First-principles data

HSE06 run on SnHgCs2Te4(100) surface in I-42m, No. 121, 4.5 Å thick film finished: ⟨dNN⟩ = 3.049 angstrom, slab thickness d between the centres of the outermost atoms = 2.852 angstrom, shortest interatomic distance = 2.772 angstrom
r2SCAN run on rhombohedral BiBaO3(10-10) surface in R-3, No. 148, 7.1 Å thick film finished: ⟨dNN⟩ = 2.179 angstrom, slab thickness d between the centres of the outermost atoms = 6.287 angstrom, shortest interatomic distance = 2.014 angstrom
r2SCAN run on ZnPt7Si2(100) surface in I4/mmm, No. 139, 5.9 Å thick film finished: ⟨dNN⟩ = 2.468 angstrom, slab thickness d between the centres of the outermost atoms = 4.024 angstrom, shortest interatomic distance = 2.368 angstrom
r2SCAN run on Ta4GaB in P4/mcc, (110) surface, 8.5 Å film finished: ⟨dNN⟩ = 2.405 angstrom, slab thickness d between the centres of the outermost atoms = 7.684 angstrom, shortest interatomic distance = 2.360 angstrom
HSE06+D3 run on Zr2HfS6 in R-3, No. 148, two-dimensional structure, 1L nanosheet finished: ⟨dNN⟩ = 2.541 angstrom, thickness d from the bottommost to the topmost atom = 2.874 angstrom, a = 6.324 angstrom
HSE06+D3 run on GeGaSbSe in P3m1, No. 156, two-dimensional structure, 1L nanosheet finished: ⟨dNN⟩ = 2.493 angstrom, thickness d from the bottommost to the topmost atom = 4.774 angstrom, a = 3.933 angstrom
r2SCAN run on Al3Cu2NiY3(10-10) surface in P-62m, No. 189, 12.0 Å thick film finished: ⟨dNN⟩ = 2.656 angstrom, slab thickness d between the centres of the outermost atoms = 10.72 angstrom, shortest interatomic distance = 2.532 angstrom
r2SCAN run on β-cristobalite-type GeO2(110) surface in I-42d, No. 122, 9.0 Å thick film finished: ⟨dNN⟩ = 1.716 angstrom, slab thickness d between the centres of the outermost atoms = 8.626 angstrom, shortest interatomic distance = 1.627 angstrom